Crystal	Case	Theory	Remark	Result
reaction Ir(MeCp)(chd)* → Ir(chd)* + (MeCp)* on Ir(211) precovered with 1.6 (MeCp) per nm²	1.82 nm² cell, chd: 1,3-cyclohexadiene	optB88-vdW//rev-vdW-DF2	the same calculation in rev-vdW-DF2 missed its lab check on clean surfaces' barriers	E$_{TS}$ − E(gas-phase reactant) -2.64 eV; transition-state energy relative to that on the clean surface, both referenced to the gas phase 1.23 eV
MoCl$_5$* → MoCl$_4$* + Cl* on Mo(321) precovered with 16.2 B/nm²	1.11 nm² cell	optB88-vdW//rev-vdW-DF2	the same calculation in rev-vdW-DF2 missed its lab check on clean surfaces' barriers; the search may have missed a lower arrangement of the layer	E$_{TS}$ − E(gas-phase reactant) -3.96 eV
elementary step HCHO* → CH$_2$* + O* on the Ru(0001) surface precovered by 3.1 Me-amd nm⁻²	1.59 nm² cell, Me-amd: N,N'-dimethylacetamidinate	r2SCAN+rVV10//rev-vdW-DF2	the same calculation in rev-vdW-DF2 missed its lab check on clean surfaces' barriers; any barrier to entering the layer is left out	E$_{TS}$ − E(gas-phase reactant) -0.51 eV
Si$_2$H$_6$* → SiH$_3$SiH$_2$* + H* on Rh(211) precovered with 5.6 Cl/nm²	1.07 nm² cell	optB88-vdW//rev-vdW-DF2	the same calculation in rev-vdW-DF2 missed its lab check on clean surfaces' barriers; the saddle has no imaginary mode on a rigid slab; the saddle is mainly another motion than the bond's breaking	E$_{TS}$ − E(gas-phase reactant) -0.35 eV
Si$_3$H$_8$(ads) → SiH$_3$SiHSiH$_3$(ads) + H(ads) on Si-terminated NbSi$_2$(10$\bar{1}$2), CH$_3$-precovered at 7.8 nm⁻²	1.53 nm² cell	RPBE//rev-vdW-DF2	the barrier may be too high, as the path starts above the reactants' lowest state; the surface itself rearranges; the layer rearranges into a higher form than its reference, and a lower one may exist; may include a further rebuilding of the surface	E$_{TS}$ − E(gas-phase reactant) 2.52 eV
dissociation SiH$_3$N(CH$_3$)$_2$* → SiH$_2$N(CH$_3$)$_2$* + H* on the mixed Ni/Si-terminated NiSi(111) surface precovered with 1.9 dmap per nm²	1.54 nm² cell, dmap: 1-dimethylamino-2-propoxide	optB88-vdW//rev-vdW-DF2	the same calculation in rev-vdW-DF2 missed its lab check on clean surfaces' barriers; the layer has a lower arrangement that the search missed; any barrier to entering the layer is left out	E$_{TS}$ − E(gas-phase reactant) -0.90 eV
reaction CoCp(CO)2* → Co(CO)2* + (Cp)* on Co/Si-terminated CoSi(100) precovered with 14.1 Si per nm²	1.56 nm² cell	RPBE//rev-vdW-DF2	the barrier may be too high, as the path starts above the reactants' lowest state; the surface itself rearranges; DFT didn't follow the whole path	E$_{TS}$ − E(gas-phase reactant) 0.55 eV